We ran r2SCAN+rVV10 on the ligand transfer F* + Al(C2H5)3 → C2H5* + AlF(C2H5)2, which hands C2H5 to a top Ga atom (originally bonded to 3 F and 2 O) on F-terminated β-Ga2O3(010) (11.6 F/nm²) (surface unit cell of 1.37 nm²) (remark: the saddle may be that of another motion; the surface is metastable, as it has a lower form) and found that its C-Ga separation at the saddle point (bond formed in the reaction) is 1.97 Å, its Al-F separation at the saddle point (bond formed in the reaction) is 2.68 Å, its r(Al-C) at the TS, bond broken is 2.93 Å, its F-Ga distance at the transition state, a bond that the reaction breaks, shorter of two is 1.95 Å, its r‡(F-Ga), longer of two cleaved bonds is 2.03 Å and its lower limit of the imaginary vibrational frequency at the transition state is 41 cm^-1.